low-cristobalite SiO2(101) carrying 4.9 single silanol (≡Si–OH) sites per nm², etch step (*O)2Si(OH)2 + HF(g) → (*O)SiF(OH)2 + *OH (HF breaking the Si-O back bond; once the site has reacted with 1 H2O), computational cell spanning 1.63 nm² in the surface plane / r²SCAN+rVV10 / highest occupied level of the slab (before the step, relative to vacuum): -8.41 eV / lowest unoccupied level of the slab (before the step, relative to vacuum): -1.82 eV / change in the cell's outward dipole (at the transition state, from the surface before the step): 0.11 e Å
Si(111), with one H on each top Si atom, after adsorbing 1.7 H per nm², 1.15 nm² cell / HSE06//r²SCAN+rVV10 (remark: a rebuilt layer, which a real surface needn't reach; r2SCAN+rVV10 missed its lab check on level shifts) / highest occupied level of the slab (relative to vacuum): -5.31 eV / lowest unoccupied level of the slab (relative to vacuum): -3.53 eV
bare β-Si3N4(10-10), etch step SF4(g) → F (on 1 Si) + SF3 (on 2 N), with the surface's N-Si and N-Si parted (SF4 breaking its S-F bond), 1.32 nm² cell / r²SCAN+rVV10 / highest occupied level of the slab (before the step, relative to vacuum): -5.13 eV / lowest unoccupied level of the slab (before the step, relative to vacuum): -3.27 eV / change in the cell's outward dipole (with the products adsorbed, from the surface before the step): -0.18 e Å